Computed values

When the cesium rubidium aluminum sulfide CsRbAl2S4 (C2) (-3% axial strain in the [010] direction) is calculated with DFT-PBEsol, the wavenumber of the lowest-lying optical phonon at the Brillouin zone centre (negative if imaginary) is 30.88 cm⁻¹, the average ε∞ is 3.628 and the orientationally averaged refractive index in the long-wavelength limit is 1.905. When the Co-Pt-Mn compound CoPtMn (Imm2) is calculated with DFT (LDA) (remark: doubtful), the magnetization M is 0.22 Bohr magnetons per atom. We ran WC on Ga3B2As4Sb (Imm2) and found that its calculated band gap Eg is 0.00 eV. We ran r2SCAN+D3(BJ)-ATM on AlPO4 (P21) (+2.4% biaxial strain in the (001) plane) and found that its E_strain is 1.670 meV per atom and its average in-plane stress (σxx + σyy)/2 (tensile > 0) is 0.724 GPa.